Calculations on a C atom (in a molecule with no bond to the surface; bonded to H, O and 2 C) of intact adsorbed AlMe2(OiPr) on Ru(0001)-(1×1)-H with H in all fcc hollows (coverage 0.99 per nm²) with r2SCAN ΔSCF on r2SCAN+rVV10 geometries (remark: its lab check passed, but had no case like this; at best metastable, as a reacted form is lower) yield a C 1s BE (vs. E_F, one-point calibration to experiment) of 285.26 eV.

With r2SCAN ΔSCF on r2SCAN+rVV10 geometries, we obtain for a C atom (in C2H5Zn; bonded to 2 H, C and Zn) of the adsorbed product of the step ZnEt2 → ZnEt* + Et* on uncovered (111) face of nickel (coverage 1.20 per nm²) (remark: its lab check passed, but had no case like this; the product may have lower forms) a C 1s BE (vs. E_F, one-point calibration to experiment) of 283.13 eV.

Calculations on a C atom (in C5H3F6O2; bonded to 3 F and C; one of 2 alike) of reacted hexafluoroacetylacetone (enol) (turned into C5H3F6O2 (with H from the slab, on Si)) on fully H-covered Si(110) (one terminal H per top Si) (coverage 0.80 per nm²) with r2SCAN ΔSCF on r2SCAN+rVV10 geometries (remark: its lab check passed, but had no case like this; other products may be lower) yield a C 1s BE (vs. E_vac of the adsorbate-free surface, one-point calibration to experiment) of 296.97 eV.

Calculations on a C atom (in a molecule with no bond to the surface; bonded to 3 H and N) of intact adsorbed MeNHNH2 on hydroxylated α-cristobalite SiO2(101) (single silanols, 4.9 OH/nm²) (coverage 0.61 per nm²) with PBEsol ΔSCF on r2SCAN+rVV10 geometries (remark: its lab check passed, but had no case like this) yield a C 1s BE (vs. E_vac of the adsorbate-free surface, one-point calibration to experiment) of 291.86 eV.

Calculations on a C atom (in C9H21O3Ti; bonded to 3 H and C; one of 6 alike) of the adsorbed product of the step Ti(OiPr)4 → Ti(OiPr)3* + OiPr* on clean (101) face of TiO2 in the anatase structure (coverage 0.86 per nm²) with r2SCAN ΔSCF on r2SCAN+rVV10 geometries (remark: its lab check passed, but had no case like this; the product may have lower forms) yield a C 1s BE (vs. E_vac of the adsorbate-free surface, one-point calibration to experiment) of 290.31 eV.

Calculations on a C atom (bonded to H and 2 C) of intact adsorbed acetylacetone (enol) on aminated monoclinic HfO2(001) with 3.8 × 10¹⁴ cm⁻² bridging NH2 and 3.8 × 10¹⁴ cm⁻² bridging OH (coverage 0.95 per nm²) with HSE06 ΔSCF on r2SCAN+rVV10 geometries (remark: its lab check passed, but had no case like this; the surface is metastable, as it has a lower form; at best metastable, as a reacted form is lower) yield a C 1s BE (vs. E_vac of the adsorbate-free surface, one-point calibration to experiment) of 289.95 eV.

Calculations on a C atom (bonded to H, O and 2 C) of intact adsorbed iPrOH on clean (110) surface of InP (coverage 0.68 per nm²) with HSE06 ΔSCF on r2SCAN+rVV10 geometries (remark: its lab check passed, but had no case like this) yield a C 1s BE (vs. E_vac of the adsorbate-free surface, one-point calibration to experiment) of 291.88 eV.

With r2SCAN ΔSCF on r2SCAN+rVV10 geometries, we obtain for a C atom (in a molecule with no bond to the surface; bonded to 3 H and C) of intact adsorbed Pt(MeCp)Me3 on amorphous Al2O3 with a surface OH density of 7.2 nm⁻² (coverage 0.90 per nm²) (remark: its lab check passed, but had no case like this; one small patch, and a learned potential made the glass; the surface is metastable, as it has a lower form) a C 1s BE (vs. E_vac of the adsorbate-free surface, one-point calibration to experiment) of 289.63 eV.

Calculations on a C atom (in C6H14N; bonded to H, N and 2 C; one of 2 alike) of the adsorbed product of the step Ge-H* + SiH3(NiPr2) → Ge-NiPr2* + SiH4 on H/Ge(100)-(2×1) (1 ML, one H per dimer atom) (coverage 0.78 per nm²) with PBEsol ΔSCF on r2SCAN+rVV10 geometries (remark: the product may have lower forms) yield a C 1s BE (vs. E_vac of the adsorbate-free surface, one-point calibration to experiment) of 290.19 eV.

Calculations on a C atom (in C6H5CoO; bonded to O and Co, and to 2 Cu of the surface) of the adsorbed product of the step CoCp(CO)2 → Co(C5H5)(CO)* + CO* on uncovered (100) face of copper (coverage 0.99 per nm²) with PBEsol ΔSCF on r2SCAN+rVV10 geometries (remark: its lab check passed, but had no case like this; the product may have lower forms) yield a C 1s BE (vs. E_F, one-point calibration to experiment) of 285.75 eV.

Calculations on a surface C atom (bonded to 3 Si, and to C of the adsorbate; level with the adsorbate-free surface's top heavy atom) beside intact adsorbed pyridine on adsorbate-free 4H-SiC(11-20) surface (coverage 0.93 per nm²) with r2SCAN ΔSCF on r2SCAN+rVV10 geometries yield a C 1s BE (vs. E_vac of the adsorbate-free surface, one-point calibration to experiment) of 288.42 eV, a carbon 1s core-electron binding energy shift (ΔCEBE) from the same level in the substrate of 0.61 eV, an initial-state term of ΔE_B(C 1s) relative to the substrate line of 0.55 eV and a ΔBE_final(C 1s) vs. substrate peak of 0.06 eV.

Calculations on a C atom (bonded to 3 H and N; one of 2 alike) of intact adsorbed SiMe3(NMe2) on bare (10-10) face of beta-Si3N4 (coverage 0.76 per nm²) with r2SCAN ΔSCF on r2SCAN+rVV10 geometries (remark: its lab check passed, but had no case like this; a bond of the surface opens) yield a C 1s BE (vs. E_vac of the adsorbate-free surface, one-point calibration to experiment) of 292.25 eV.

With PBEsol ΔSCF on r2SCAN+rVV10 geometries, we obtain for a C atom (bonded to O and 2 C) of intact adsorbed hexafluoroacetylacetone (enol) on clean In2O3(111) (bixbyite, space group Ia-3) (coverage 0.56 per nm²) (remark: its lab check passed, but had no case like this) a C 1s BE (vs. E_vac of the adsorbate-free surface, one-point calibration to experiment) of 291.73 eV.

Calculations on a C atom (bonded to 3 H and Si; one of 3 alike) of intact adsorbed SiMe3Cl on uncovered (111) face of platinum (coverage 0.94 per nm²) with r2SCAN ΔSCF on r2SCAN+rVV10 geometries (remark: its lab check passed, but had no case like this; at best metastable, as a reacted form is lower) yield a C 1s BE (vs. E_F, one-point calibration to experiment) of 283.53 eV.

Calculations on a C atom (bonded to H and 2 C, and to Co of the surface; one of 4 alike) of intact adsorbed CoCp2 on uncovered (0001) face of cobalt (coverage 1.19 per nm²) with RPBE ΔSCF on r2SCAN+rVV10 geometries (remark: its lab check passed, but had no case like this; partly dissociated, with a bond stretched by over 18%; at best metastable, as a reacted form is lower) yield a C 1s BE (vs. E_F, one-point calibration to experiment) of 283.80 eV.

Calculations on a C atom (in C5H15N2Sn; bonded to 3 H and N; one of 4 alike) of the adsorbed product of the step O-H* + SnMe(NMe2)3 → O-SnMe(NMe2)2* + HNMe2 on hydroxylated wurtzite ZnO(0001), with 5.6 bridging OH per nm² (coverage 0.92 per nm²) with r2SCAN ΔSCF on r2SCAN+rVV10 geometries (remark: its lab check passed, but had no case like this; the slab has an unscreened polarization field; the slab's own field lowers the top's lines by roughly 0.2 eV against the substrate's; the product may have lower forms) yield a C 1s BE (vs. E_vac of the adsorbate-free surface, one-point calibration to experiment) of 288.92 eV.

With r2SCAN ΔSCF on r2SCAN+rVV10 geometries, we obtain for a C atom (bonded to O and 2 C) of intact adsorbed phenol on clean (110) surface of RuAl (coverage 1.00 per nm²) (remark: its lab check passed, but had no case like this) a C 1s BE (vs. E_F, one-point calibration to experiment) of 285.83 eV.

With HSE06 ΔSCF on r2SCAN+rVV10 geometries, we obtain for a C atom (in C2H6Al; bonded to 3 H and Al; C-Al 1.95 Å) of the adsorbed product of the step AlMe3 → AlMe2* + Me* on bare GaAs(110) (coverage 0.74 per nm²) (remark: its lab check passed, but had no case like this; the product may have lower forms) a C 1s BE (vs. E_vac of the adsorbate-free surface, one-point calibration to experiment) of 288.32 eV.

Calculations on a C atom (in C4H12N2Ti; bonded to 3 H and N; one of 4 alike) of the adsorbed product of the step O-H* + O-Ti(NMe2)3* → (O)2Ti(NMe2)2* + HNMe2 (earlier: Ti(NMe2)4 binds at O-H and loses NMe2 as HNMe2) on amorphous Ta2O5 with a surface OH density of 4.7 nm⁻² (coverage 0.79 per nm²) with PBEsol ΔSCF on r2SCAN+rVV10 geometries (remark: its lab check passed, but had no case like this; one small patch, and a learned potential made the glass; the surface is metastable, as it has a lower form; the product may have lower forms) yield a C 1s BE (vs. E_vac of the adsorbate-free surface, one-point calibration to experiment) of 289.94 eV.

With PBEsol ΔSCF on r2SCAN+rVV10 geometries, we obtain for a C atom (bonded to O and Co, and to Ir of the surface; one of 4 alike) of intact adsorbed dicobalt hexacarbonyl tert-butylacetylene on uncovered (111) face of iridium (coverage 0.63 per nm²) (remark: its lab check passed, but had no case like this; partly dissociated, with a bond stretched by over 18%; at best metastable, as a reacted form is lower) a C 1s BE (vs. E_F, one-point calibration to experiment) of 285.76 eV.

With r2SCAN ΔSCF on r2SCAN+rVV10 geometries, we obtain for a C atom (in C5H7O2; bonded to H and 2 C) of reacted acetylacetone (enol) (split into C5H7O2 (on Y) and H (on O)) on clean Y2O3(111) (bixbyite, space group Ia-3) (coverage 0.52 per nm²) (remark: its lab check passed, but had no case like this; other products may be lower) a C 1s BE (vs. E_vac of the adsorbate-free surface, one-point calibration to experiment) of 289.38 eV.

Calculations on a C atom (bonded to 3 F and C; C-F 1.33 to 1.37 Å, C-C 1.53 Å) of intact adsorbed hexafluoroacetylacetone (enol) on clean (100) surface of MgO (coverage 0.71 per nm²) with PBEsol ΔSCF on r2SCAN+rVV10 geometries (remark: its lab check passed, but had no case like this; at best metastable, as a reacted form is lower; a bond of the surface opens; less sure, as electrons probably drifted into a level that the hole pulls down) yield a C 1s BE (vs. E_vac of the adsorbate-free surface, one-point calibration to experiment) of 296.35 eV.

Calculations on a C atom (in C4H10AlO; bonded to 3 H and C; one of 2 alike) of the adsorbed product of the step O-H* + AlMe2(OiPr) → O-AlMe(OiPr)* + CH4 on hydroxylated monoclinic ZrO2(001), with 7.5 bridging OH per nm² (coverage 0.93 per nm²) with HSE06 ΔSCF on r2SCAN+rVV10 geometries (remark: its lab check passed, but had no case like this; the product may have lower forms) yield a C 1s BE (vs. E_vac of the adsorbate-free surface, one-point calibration to experiment) of 289.44 eV.